First-principles data

Crystal	Case	Functional	Remark	Result
rutile TiO2	(100) film at +3% biaxial strain, space group Pnn2, the ideal rutile cell's axes, single domain at 0 K and fixed strain	DFT (PBEsol)	the same calculation in r2SCAN+rVV10 missed its lab check; the cell is polar, so this may be a frozen ferroelectric's response; undoped rutile TiO2 comes out much too soft	secant permittivity along the film normal between ±1 MV/cm 108; field-induced polarization perpendicular to the film at 1 MV/cm 9.44 μC/cm²; electrostatic energy density stored at 1 MV/cm along the film normal 4.80 J/cm³
TiO₂ in the anatase structure with 1 O vacancy accompanying 2 O-site N per 16 formula units	lowest arrangement found, stress-free, space group Pm, the ideal anatase cell's axes a ≤ b, single domain at 0 K and fixed strain	DFT (PBEsol)	the same calculation in r2SCAN+rVV10 missed its lab check	differential permittivity along b averaged over fields from −1 to +1 MV/cm 57.7; polarisation response to a 1 MV/cm field along b, in the less polarisable sense 5.01 μC/cm²; volumetric capacitive energy density at 1 MV cm⁻¹ along b, for the field sign giving the smaller induced polarization 2.49 J/cm³; field-induced polarization at 1 MV/cm along b in the softer sense 5.02 μC/cm²; stored energy density at 1 MV/cm along the b axis for the softer field polarity 2.50 J/cm³
perovskite SrTiO3 with 1 La for Sr and 1 Al for Ti in 4 formula units	lowest arrangement found, (111) film at +2% biaxial strain, space group P1, pseudocubic axes a ≤ b ≤ c, single domain at 0 K and fixed strain	DFT-LDA	the same calculation in r2SCAN+rVV10 missed its lab check; functionals disagree on how polar it is; for one orientation of the dopants; the cell is polar, so this may be a frozen ferroelectric's response; omits the quantum motion that keeps real SrTiO3 non-polar	secant permittivity along the film normal between ±1 MV/cm 111; field-induced polarization perpendicular to the film at 1 MV/cm, for the stiffer field polarity 7.87 μC/cm²; energy-storage density W at 1 MV/cm normal to the film in the stiffer sense 3.62 J/cm³
perovskite-type SrTiO₃ co-doped on the Ti sublattice with 1 Zn and 2 Ta per 4 formula units	0 K clamped monodomain response, lowest-energy atomic arrangement found, zero-stress geometry in P1, axes a_pc ≤ b_pc ≤ c_pc	DFT (PBEsol)	the same calculation in r2SCAN+rVV10 missed its lab check; functionals disagree on whether it's polar; the cell is polar, so this may be a frozen ferroelectric's response; omits the quantum motion that keeps real SrTiO3 non-polar	a-axis relative permittivity between −1 and +1 MV/cm 125; induced polarization P_ind (1 MV/cm, E ∥ a, stiffer sense) 9.63 μC/cm²; energy storage density (ESD) at 1 MV/cm in the stiffer of the ±a directions 3.54 J/cm³; induced polarization P_ind (1 MV/cm, E ∥ a, softer sense) 12.28 μC/cm²; energy storage density (ESD) at 1 MV/cm in the softer of the ±a directions 3.51 J/cm³
Ge-substituted rutile TiO₂ (1 Ge_Ti per 8-f.u. cell)	film with -2% biaxial strain in the (001) plane, C2/m symmetry, ideal rutile frame with a ≤ b, single-domain state at constant strain and 0 K	r²SCAN+rVV10 with PBEsol's Born charges and ε∞	this method missed its lab check; undoped rutile TiO2 comes out much too soft	secant permittivity along the film normal between ±1 MV/cm 128; field-induced polarization perpendicular to the film at 1 MV/cm 11.22 μC/cm²; electrostatic energy density stored at 1 MV/cm along the film normal 5.53 J/cm³
Ba-doped SrTiO₃ perovskite (1 Ba replacing Sr per 4 f.u.)	(110) film clamped to the lattice of SrRuO3, space group Pm, pseudocubic axes a ≤ b, single domain at 0 K and fixed strain	DFT (PBEsol)	the same calculation in r2SCAN+rVV10 missed its lab check; functionals give different space groups; for one orientation of the dopants; seems to include a switch that may be irreversible; the cell is polar, so this may be a frozen ferroelectric's response; omits the quantum motion that keeps real SrTiO3 non-polar	secant permittivity along the film normal between ±1 MV/cm 342; field-induced polarization perpendicular to the film at 1 MV/cm, for the stiffer field polarity 6.98 μC/cm²; energy-storage density W at 1 MV/cm normal to the film in the stiffer sense 3.17 J/cm³
periodic stack of TiO₂ and ZrO₂ (001) layers sharing one rutile lattice	1 and 3 cation planes in turn, stress-free, space group Cmmm, the ideal rutile cell's axes a ≤ b, single domain at 0 K and fixed strain	DFT-LDA	the same calculation in r2SCAN+rVV10 missed its lab check; undoped rutile TiO2 comes out much too soft	relative permittivity perpendicular to the layers, evaluated between ±1 MV/cm 67.7; field-induced out-of-plane polarization at 1 MV/cm 5.90 μC/cm²; energy storage density (ESD) for a cross-plane field of 1 MV/cm 2.88 J/cm³
anatase TiO2 with 1 Be for Ti and 1 O vacancy in 16 formula units	lowest arrangement found, stress-free, space group P1, the ideal anatase cell's axes a ≤ b, single domain at 0 K and fixed strain	DFT-LDA	the same calculation in r2SCAN+rVV10 missed its lab check; the cell is polar, so this may be a frozen ferroelectric's response	differential permittivity along b averaged over fields from −1 to +1 MV/cm 42.3; polarisation response to a 1 MV/cm field along b, in the less polarisable sense 3.65 μC/cm²; volumetric capacitive energy density at 1 MV cm⁻¹ along b, for the field sign giving the smaller induced polarization 1.82 J/cm³; field-induced polarization at 1 MV/cm along b in the softer sense 3.67 μC/cm²; stored energy density at 1 MV/cm along the b axis for the softer field polarity 1.83 J/cm³